Simulation summary

Within r²SCAN, the (111) surface of V3Co (Pm-3n) (no spin) is found to have a surface formation energy of 3.28 J m-2.